{"formula": "wet-etch reaction in which aqueous HF2⁻ breaks the Ge-Ge bond of germanium modeled as a Ge(GeH3)(OH)2-GeH3 cluster", "case": "1 extra explicit H2O, 1 M etchant, associative mechanism", "xc": "ωB97M-V/C-PCM//B3LYP-D4", "remark": "this method missed its lab check; with so few waters the separated reactants lie too high, so the etchant seems too reactive", "Gibbs free energy change from the separated reactants to the product complex at 25 °C [kJ/mol]": -15.1}
{"formula": "aqueous-phase attack of the HF2⁻ ion that cleaves the Si–N bond of Si(OH)3-NH2 (a cluster representing silicon nitride)", "case": "no explicit water beyond the model, etchant concentration 1 mol·L⁻¹, associative mechanism", "xc": "r²SCAN-D4/SMD//B3LYP-D4", "remark": "this method missed its lab check; with so few waters the separated reactants lie too high, so the etchant seems too reactive", "Gibbs free energy change from the separated reactants to the product complex at 25 °C [kJ/mol]": -48.7}
{"formula": "the aqueous cleavage of the Si-C bond of SiF3-CH(SiH3)2 (a cluster model of SiC or SiCO) by HF", "case": "3 further explicit waters, etchant at 1 mol/L, associative path", "xc": "DLPNO-CCSD(T)/CBS//B3LYP-D4 plus ωB97M-V/SMD solvation", "remark": "this method missed its lab check", "Gibbs free energy change from the separated reactants to the product complex at 25 °C [kJ/mol]": -65.3}
{"formula": "hydrolysis of the Ge–O bond in the GeO2 cluster model Ge(OH)3-OGe(OH)3 by H2O in aqueous solution", "case": "associative pathway in pure water, 6 extra explicit H2O", "xc": "r²SCAN-D4/SMD//B3LYP-D4", "remark": "this method missed its lab check", "Gibbs free energy change from the separated reactants to the product complex at 25 °C [kJ/mol]": -2.1}
{"formula": "cleavage of the Si–Ge bond by aqueous F⁻ in the Si(GeH3)(OH)2-GeH3 cluster model of SiGe", "case": "explicit solvation by 4 further H2O, 1 mol dm⁻³ etchant, by an associative mechanism", "xc": "LC-ωPBE-D3(BJ)/SMD//B3LYP-D4", "remark": "this method missed its lab check", "Gibbs free energy change from the separated reactants to the product complex at 25 °C [kJ/mol]": -59.7}
{"formula": "HF-mediated Ge–O cleavage of Ge(OH)3-OSiH3 in water (cluster model for the oxide of SiGe)", "case": "explicit solvation by 6 further H2O, 1 mol dm⁻³ etchant, by an associative mechanism", "xc": "ωB97M-V/SMD//B3LYP-D4", "remark": "this method missed its lab check", "Gibbs free energy change from the separated reactants to the product complex at 25 °C [kJ/mol]": 23.4}